{"compound": "Sc11Nb3O24", "space_group": "P1", "method": "r²SCAN", "bulk elastic modulus [GPa]": 182}
{"compound": "orthorhombic Ba2 N1 Nb5 O11 V3", "space_group": "Amm2", "method": "r²SCAN", "bulk elastic modulus [GPa]": 199}
{"compound": "orthorhombic Ag3 Na1 O6 Si2", "space_group": "Pca21", "method": "r2SCAN+rVV10", "bulk elastic modulus [GPa]": 79}
{"compound": "monoclinic C3 Tc2 Ti2", "space_group": "C2/m", "method": "r²SCAN", "bulk elastic modulus [GPa]": 215}